Simulation summary

Q: What does PBE+D3(BJ) give for AuSbPI (space group Pmc2₁, No. 26) (at 1 GPa)?
A: The cell volume per atom is 24 Å³ per atom.

Task: estimate the RPBE+D3 result for the Li-La-Al compound Li₂LaAl (space group Fm3̄m, No. 225).
Answer: lowest zone-centre optic mode frequency (negative when imaginary) 149.3 1/cm

Q: What does DFT-LDA give for a two-dimensional structure of bismuth (remark: doubtful: the k-points may have missed a band edge, or a crossing of bands)?
A: The electron affinity χ is 3.8 eV.

Task: estimate the DFT-LDA result for AgBiPI (space group R3m, No. 160).
Answer: K_0 57 GPa